reaction RhCp(CO)2* → Rh(CO)2* + (Cp)* on Rh(111) precovered with 3.8 NH per nm², A = 1.57 nm² by harmonic transition-state theory on r2SCAN+rVV10//rev-vdW-DF2 (remark: the same calculation in rev-vdW-DF2 missed its lab check on clean surfaces' barriers; DFT didn't follow the whole path; the slab's lower magnetic state isn't used; may be too fast, as any rise to the separated fragments isn't counted) -> log10(k_f/s⁻¹) at 200 °C 9.2, log10(k_f/s⁻¹) at 300 °C 9.8, log10(k_f/s⁻¹) at 400 °C 10.2, log10(s_r) at 300 °C, with s_r the reactive sticking coefficient without blocking by the layer 0.0
scission of PH2* into PH* and H* on Si-terminated MnP-type RhSi(011) (cell axes ordered b < a < c) by harmonic transition-state theory on r2SCAN+rVV10//rev-vdW-DF2 (remark: the same calculation in rev-vdW-DF2 missed its lab check on barriers) -> log10(k_f/s⁻¹) at 200 °C 8.4, log10(k_f/s⁻¹) at 300 °C 9.3, log10(k_f/s⁻¹) at 400 °C 9.9, base-10 logarithm of the per-site reverse rate constant in s⁻¹ at 300 °C and unit coverages 7.7
the reaction SiC* → C* + Si* on Ir(211) by harmonic transition-state theory on rev-vdW-DF2 (remark: this method missed its lab check on barriers) -> log10(k_f/s⁻¹) at 200 °C 9.1, log10(k_f/s⁻¹) at 300 °C 9.8, log10(k_f/s⁻¹) at 400 °C 10.3, base-10 logarithm of the per-site reverse rate constant in s⁻¹ at 300 °C and unit coverages 2.3
reaction star-C4* → CCC* + C* on Al/Ni-terminated NiAl(110), star-C4: three bare carbon atoms around a fourth by harmonic transition-state theory on r2SCAN+rVV10//rev-vdW-DF2 (remark: the same calculation in rev-vdW-DF2 missed its lab check on barriers) -> log10(k_f/s⁻¹) at 200 °C 5.9, log10(k_f/s⁻¹) at 300 °C 7.2, log10(k_f/s⁻¹) at 400 °C 8.1, base-10 logarithm of the per-site reverse rate constant in s⁻¹ at 300 °C and unit coverages -6.6
Al(CH3CH(CH2)CH3)3Cl* decomposition to Al(CH3CH(CH2)CH3)3* + Cl* on the Al termination of Al3Ta(110) by harmonic transition-state theory on rev-vdW-DF2 (remark: this method missed its lab check on barriers) -> log10(k_f/s⁻¹) at 200 °C 8.0, log10(k_f/s⁻¹) at 300 °C 8.9, log10(k_f/s⁻¹) at 400 °C 9.6, base-10 logarithm of the per-site reverse rate constant in s⁻¹ at 300 °C and unit coverages 10.6
reaction Ni(iPr-dad)2* → Ni(CH3CH(CH3)NCHCHNC(CH3)CH3)(iPr-dad)* + H* on Ni/Si-terminated NiSi(111) precovered with 13.0 Si per nm², 1.54 nm² cell, iPr-dad: 1,4-diisopropyl-1,4-diazabutadiene by harmonic transition-state theory on r2SCAN+rVV10//rev-vdW-DF2 (remark: the same calculation in rev-vdW-DF2 missed its lab check on clean surfaces' barriers; the search may have missed a lower arrangement of the layer) -> log10(k_f/s⁻¹) at 200 °C 11.6, log10(k_f/s⁻¹) at 300 °C 11.6, log10(k_f/s⁻¹) at 400 °C 11.6, log₁₀ of the surface reaction probability per collision from the gas phase at 300 °C 0.0
the reaction N2H4* → 2 NH2* on Mo(110) precovered with 7.1 NH per nm², 1.12 nm² cell by harmonic transition-state theory on optB88-vdW//rev-vdW-DF2 (remark: the same calculation in rev-vdW-DF2 missed its lab check on clean surfaces' barriers; the layer has a lower arrangement that the search missed; the search may have missed a lower arrangement of the layer) -> log10(k_f/s⁻¹) at 200 °C 11.7, log10(k_f/s⁻¹) at 300 °C 12.0, log10(k_f/s⁻¹) at 400 °C 12.3, base-10 logarithm of the per-site reverse rate constant in s⁻¹ at 300 °C and unit coverages -14.1
bond scission of adsorbed CCHCHCHC that gives CCHCCHC* and H* on cobalt (0001) by harmonic transition-state theory on RPBE//rev-vdW-DF2 -> log10(k_f/s⁻¹) at 200 °C -2.0, log10(k_f/s⁻¹) at 300 °C 0.6, log10(k_f/s⁻¹) at 400 °C 2.4, base-10 logarithm of the per-site reverse rate constant in s⁻¹ at 300 °C and unit coverages 8.6
ScBr3_ads + Al_ads → ScBr2_ads + AlBr_ads on (Al,Sc)-terminated Al3Sc(111) by harmonic transition-state theory on rev-vdW-DF2 (remark: this method missed its lab check on barriers) -> common logarithm of the rate constant of the forward reaction in s⁻¹ per site, at 200 °C and unit coverages 2.4, common logarithm of the rate constant of the forward reaction in s⁻¹ per site, at 300 °C and unit coverages 4.2, common logarithm of the rate constant of the forward reaction in s⁻¹ per site, at 400 °C and unit coverages 5.4, base-10 logarithm of the per-site reverse rate constant in s⁻¹ at 300 °C and unit coverages 11.1
dissociation of adsorbed TiF4 into TiF3* and F* on Si-terminated C54 TiSi2(111) by harmonic transition-state theory on rev-vdW-DF2 (remark: this method missed its lab check on barriers; an earlier saddle may be higher) -> log10(k_f/s⁻¹) at 200 °C 9.8, log10(k_f/s⁻¹) at 300 °C 10.1, log10(k_f/s⁻¹) at 400 °C 10.3, base-10 logarithm of the per-site reverse rate constant in s⁻¹ at 300 °C and unit coverages 8.8, log₁₀ of the surface reaction probability per collision from the gas phase at 300 °C -3.2
PF2(ads) → PF(ads) + F(ads) on Al-terminated RuAl(100) by harmonic transition-state theory on RPBE//rev-vdW-DF2 (remark: further bonds break past the saddle) -> log10(k_f/s⁻¹) at 200 °C 10.2, log10(k_f/s⁻¹) at 300 °C 10.6, log10(k_f/s⁻¹) at 400 °C 10.9, base-10 logarithm of the per-site reverse rate constant in s⁻¹ at 300 °C and unit coverages -5.0
CH3C(CH3)CH3(a) → CH3C(CH2)CH3(a) + H(a) on the Si-terminated (112) face of the tetragonal polymorph of WSi2 by harmonic transition-state theory on optB88-vdW//rev-vdW-DF2 (remark: the same calculation in rev-vdW-DF2 missed its lab check on barriers) -> log10(k_f/s⁻¹) at 200 °C -6.1, log10(k_f/s⁻¹) at 300 °C -2.9, log10(k_f/s⁻¹) at 400 °C -0.6, base-10 logarithm of the per-site reverse rate constant in s⁻¹ at 300 °C and unit coverages -0.6
the reaction Ti(CH3CH(CH3)O)4* → Ti(CH3CH(CH3)O)3* + CH3CH(CH3)O* on Al-terminated Al3Ti(110) by harmonic transition-state theory on RPBE//rev-vdW-DF2 -> log10(k_f/s⁻¹) at 200 °C 7.4, log10(k_f/s⁻¹) at 300 °C 8.5, log10(k_f/s⁻¹) at 400 °C 9.3, base-10 logarithm of the per-site reverse rate constant in s⁻¹ at 300 °C and unit coverages 1.0, log₁₀ of the surface reaction probability per collision from the gas phase at 300 °C -12.6
dissociation of Ta(NH3)I* into Ta(NH3)* and I* on N-terminated ε-TaN(10-11) by harmonic transition-state theory on r2SCAN+rVV10//rev-vdW-DF2 (remark: the same calculation in rev-vdW-DF2 missed its lab check on barriers) -> log10(k_f/s⁻¹) at 200 °C 10.1, log10(k_f/s⁻¹) at 300 °C 10.5, log10(k_f/s⁻¹) at 400 °C 10.8, base-10 logarithm of the per-site reverse rate constant in s⁻¹ at 300 °C and unit coverages 10.4
CH2NH2(a) → CH2(a) + NH2(a), TiN(100), N/Ti termination by harmonic transition-state theory on rev-vdW-DF2 (remark: this method missed its lab check on barriers) -> log10(k_f/s⁻¹) at 200 °C -1.2, log10(k_f/s⁻¹) at 300 °C 1.5, log10(k_f/s⁻¹) at 400 °C 3.4, base-10 logarithm of the per-site reverse rate constant in s⁻¹ at 300 °C and unit coverages 6.2
reaction Rh(acac)(CO)2* + H* → Rh(CO)2* + Hacac* on Al/Rh-terminated RhAl(110), Hacac: acetylacetone (enol), acac: acetylacetonate by harmonic transition-state theory on rev-vdW-DF2 (remark: this method missed its lab check on barriers; the saddle is only one stage's, and another may be higher; DFT didn't follow the whole path) -> common logarithm of the rate constant of the forward reaction in s⁻¹ per site, at 200 °C and unit coverages -0.7, common logarithm of the rate constant of the forward reaction in s⁻¹ per site, at 300 °C and unit coverages 2.0, common logarithm of the rate constant of the forward reaction in s⁻¹ per site, at 400 °C and unit coverages 4.0, base-10 logarithm of the per-site reverse rate constant in s⁻¹ at 300 °C and unit coverages 2.1
the reaction AlH(Cp)* → Al(Cp)* + H* on Al/Ir-terminated IrAl(110) by harmonic transition-state theory on optB88-vdW//rev-vdW-DF2 (remark: the same calculation in rev-vdW-DF2 missed its lab check on barriers; DFT didn't follow the whole path) -> log10(k_f/s⁻¹) at 200 °C 6.3, log10(k_f/s⁻¹) at 300 °C 7.5, log10(k_f/s⁻¹) at 400 °C 8.3, base-10 logarithm of the per-site reverse rate constant in s⁻¹ at 300 °C and unit coverages 0.6
elementary step *CHCCH → *CHCC + *H on tetragonal-phase MoSi2(110) with mixed Mo/Si termination by harmonic transition-state theory on r2SCAN+rVV10//rev-vdW-DF2 (remark: the same calculation in rev-vdW-DF2 missed its lab check on barriers; a much lower path may exist) -> log10(k_f/s⁻¹) at 200 °C -2.0, log10(k_f/s⁻¹) at 300 °C 0.9, log10(k_f/s⁻¹) at 400 °C 3.0, base-10 logarithm of the per-site reverse rate constant in s⁻¹ at 300 °C and unit coverages 6.1
SiFN(CH3)2(ads) → SiN(CH3)2(ads) + F(ads) on Si-terminated CoSi2(111) by harmonic transition-state theory on RPBE//rev-vdW-DF2 -> log10(k_f/s⁻¹) at 200 °C 7.6, log10(k_f/s⁻¹) at 300 °C 8.7, log10(k_f/s⁻¹) at 400 °C 9.5, base-10 logarithm of the per-site reverse rate constant in s⁻¹ at 300 °C and unit coverages 7.3
bond scission of adsorbed CH3CHO that gives CH3CO* and H* on ruthenium (0001) by harmonic transition-state theory on rev-vdW-DF2 (remark: this method missed its lab check on barriers) -> log10(k_f/s⁻¹) at 200 °C 13.0, log10(k_f/s⁻¹) at 300 °C 13.1, log10(k_f/s⁻¹) at 400 °C 13.1, base-10 logarithm of the per-site reverse rate constant in s⁻¹ at 300 °C and unit coverages 6.1, log₁₀ of the surface reaction probability per collision from the gas phase at 300 °C 0.0
reaction ZrCpCl* → ZrCl* + (Cp)* on Si-terminated ZrSi2(021) (axes c < a < b) by harmonic transition-state theory on optB88-vdW//rev-vdW-DF2 (remark: the same calculation in rev-vdW-DF2 missed its lab check on barriers; DFT didn't follow the whole path) -> log10(k_f/s⁻¹) at 200 °C -3.9, log10(k_f/s⁻¹) at 300 °C -0.8, log10(k_f/s⁻¹) at 400 °C 1.4, base-10 logarithm of the per-site reverse rate constant in s⁻¹ at 300 °C and unit coverages 7.6
reaction Cu(hfac)(vtms)* + O* → Cu(CF3C(O)CC(CF3)O)(vtms)* + OH* on Cu(111), hfac: hexafluoroacetylacetonate, vtms: vinyltrimethylsilane, SiC5H12 by harmonic transition-state theory on rev-vdW-DF2 (remark: this method missed its lab check on barriers) -> common logarithm of the rate constant of the forward reaction in s⁻¹ per site, at 200 °C and unit coverages -1.0, common logarithm of the rate constant of the forward reaction in s⁻¹ per site, at 300 °C and unit coverages 1.4, common logarithm of the rate constant of the forward reaction in s⁻¹ per site, at 400 °C and unit coverages 3.0, base-10 logarithm of the per-site reverse rate constant in s⁻¹ at 300 °C and unit coverages 0.4
bond scission of adsorbed COH that gives CO* and H* on tungsten (110) by harmonic transition-state theory on rev-vdW-DF2 (remark: this method missed its lab check on barriers) -> log10(k_f/s⁻¹) at 200 °C 4.2, log10(k_f/s⁻¹) at 300 °C 5.7, log10(k_f/s⁻¹) at 400 °C 6.8, base-10 logarithm of the per-site reverse rate constant in s⁻¹ at 300 °C and unit coverages -1.2
CH3C(C)NCCH(a) → CH3C(C)NC(a) + CH(a), CoSi(100), Co/Si termination by harmonic transition-state theory on optB88-vdW//rev-vdW-DF2 (remark: the same calculation in rev-vdW-DF2 missed its lab check on barriers) -> log10(k_f/s⁻¹) at 200 °C 0.0, log10(k_f/s⁻¹) at 300 °C 2.4, log10(k_f/s⁻¹) at 400 °C 4.0, base-10 logarithm of the per-site reverse rate constant in s⁻¹ at 300 °C and unit coverages 3.5
CH3CHCH2* → CH3CHCH* + H* on the Al-terminated θ-CuAl2(001) surface by harmonic transition-state theory on optB88-vdW//rev-vdW-DF2 (remark: the same calculation in rev-vdW-DF2 missed its lab check on barriers) -> log10(k_f/s⁻¹) at 200 °C -0.3, log10(k_f/s⁻¹) at 300 °C 2.0, log10(k_f/s⁻¹) at 400 °C 3.7, base-10 logarithm of the per-site reverse rate constant in s⁻¹ at 300 °C and unit coverages 1.0, log₁₀ of the surface reaction probability per collision from the gas phase at 300 °C -5.6
reaction Ni(acac)* + O* → Ni(CH3C(O)CHC(CH2)O)* + OH* on Ni(111), acac: acetylacetonate by harmonic transition-state theory on optB88-vdW//rev-vdW-DF2 (remark: the same calculation in rev-vdW-DF2 missed its lab check on barriers; the barrier may be too low, as DFT didn't follow the whole path) -> common logarithm of the rate constant of the forward reaction in s⁻¹ per site, at 200 °C and unit coverages 3.9, common logarithm of the rate constant of the forward reaction in s⁻¹ per site, at 300 °C and unit coverages 5.2, common logarithm of the rate constant of the forward reaction in s⁻¹ per site, at 400 °C and unit coverages 6.2, base-10 logarithm of the per-site reverse rate constant in s⁻¹ at 300 °C and unit coverages 5.9
the reaction SiCl3CH2CHCH2* → SiCl2CH2CHCH2* + Cl* on Si-terminated NiSi2(111) by harmonic transition-state theory on rev-vdW-DF2 (remark: this method missed its lab check on barriers) -> log10(k_f/s⁻¹) at 200 °C 2.2, log10(k_f/s⁻¹) at 300 °C 4.0, log10(k_f/s⁻¹) at 400 °C 5.2, base-10 logarithm of the per-site reverse rate constant in s⁻¹ at 300 °C and unit coverages -3.4, log₁₀ of the surface reaction probability per collision from the gas phase at 300 °C -5.5
the reaction SiBrCl2* → SiBrCl* + Cl* on Si-terminated NbSi2(10-12) by harmonic transition-state theory on r2SCAN+rVV10//rev-vdW-DF2 (remark: the same calculation in rev-vdW-DF2 missed its lab check on barriers) -> log10(k_f/s⁻¹) at 200 °C 9.8, log10(k_f/s⁻¹) at 300 °C 10.3, log10(k_f/s⁻¹) at 400 °C 10.6, base-10 logarithm of the per-site reverse rate constant in s⁻¹ at 300 °C and unit coverages 6.7
reaction Pt(MeCp)(CH3)2* → Pt(CH3)2* + (MeCp)* on Si-terminated PtSi(011) (axes b < a < c) by harmonic transition-state theory on r2SCAN+rVV10//rev-vdW-DF2 (remark: the same calculation in rev-vdW-DF2 missed its lab check on barriers; the barrier may be far too high, as the path may not begin at the reactant's lowest pose) -> log10(k_f/s⁻¹) at 200 °C 6.0, log10(k_f/s⁻¹) at 300 °C 7.2, log10(k_f/s⁻¹) at 400 °C 8.1
the reaction CH3NCH2* → CH2NCH2* + H* on Ni-terminated δ-Ni2Si(100) (axes b < a < c) by harmonic transition-state theory on rev-vdW-DF2 (remark: this method missed its lab check on barriers) -> log10(k_f/s⁻¹) at 200 °C 6.4, log10(k_f/s⁻¹) at 300 °C 7.3, log10(k_f/s⁻¹) at 400 °C 7.9, base-10 logarithm of the per-site reverse rate constant in s⁻¹ at 300 °C and unit coverages 9.8, log₁₀ of the surface reaction probability per collision from the gas phase at 300 °C 0.0
SiH2N(C(CH3)(NCH3))(CH3)* → Me-amd* + SiH2* on Si-terminated IrSi(011) (b < a < c), Me-amd: N,N'-dimethylacetamidinate by harmonic transition-state theory on optB88-vdW//rev-vdW-DF2 (remark: the same calculation in rev-vdW-DF2 missed its lab check on barriers) -> log10(k_f/s⁻¹) at 200 °C 6.2, log10(k_f/s⁻¹) at 300 °C 7.3, log10(k_f/s⁻¹) at 400 °C 8.1, base-10 logarithm of the per-site reverse rate constant in s⁻¹ at 300 °C and unit coverages 6.0
the reaction H2O* + I* → HI* + OH* on Al-terminated γ-TiAl(110) by harmonic transition-state theory on optB88-vdW//rev-vdW-DF2 (remark: the same calculation in rev-vdW-DF2 missed its lab check on barriers; a lower minimum lies just before the saddle) -> common logarithm of the rate constant of the forward reaction in s⁻¹ per site, at 200 °C and unit coverages 7.1, common logarithm of the rate constant of the forward reaction in s⁻¹ per site, at 300 °C and unit coverages 7.8, common logarithm of the rate constant of the forward reaction in s⁻¹ per site, at 400 °C and unit coverages 8.4